r²SCAN+rVV10 predicts that trigonal HfMnN2 (P3m1, no. 156) (on the lattice of ZnHfN2) has an average DOS within approximately ±0.2 eV of the Fermi level of 0.162 states/eV per atom, a mean carrier speed at the Fermi energy of 1.981 10⁵ m/s, a spin polarisation in the vicinity of the Fermi level of 42.71 % and a largest local magnetic moment (spin contribution) of 3.899 μ_B. DFT (PBEsol) predicts that V2In (I4/mmm) (+1.5% uniaxial strain along [001]) has an average DOS within approximately ±0.2 eV of the Fermi level of 0.706 states/eV per atom, a mean carrier speed at the Fermi energy of 3.489 10⁵ m/s, an orientationally averaged unscreened plasma frequency of 4.060 eV, an in-plane Drude plasma frequency of 4.760 eV, a direction-averaged ρλ of 12.27 10⁻¹⁶ Ω m² and a ρ0λ within the basal plane of 8.906 10⁻¹⁶ Ω m².